Simulation summary

Q: What does RPBE//r2SCAN+rVV10 give for the etch step (*O)3Si(OH) + HCOOH(g) → (*O)2Si(OCHO)(OH) + *OH (HCOOH breaking the Si-O back bond) on OH-functionalized amorphous SiO$_{2}$ at 4.1 OH/nm² (Si center with Si-O distances of 1.59, 1.62, 1.64 and 1.65 Å before reaction, 1.62 Å bond cleaved, 1.45 nm² simulation cell) (remark: not checked against measurements; one patch of a glass that a learned potential made; one site of one small amorphous model; the surface is metastable, as it has a lower form)?
A: The energy of adsorption before reaction (negative = favourable) is -0.30 eV, the reaction energy from separated reactants to product is 1.15 eV and the product energy relative to the separated reactants at the best site found is -0.32 eV.